At the HISS level, an O vacancy with added S near the interface of SiO2 on Si3N4 (0.2 Å into the amorphous Si3N4 from interface 1) (remark: one site in one model; shallow levels aren't counted) shows a stable defect charge from VBM to CBM of amorphous Si3N4 of 0.00 e.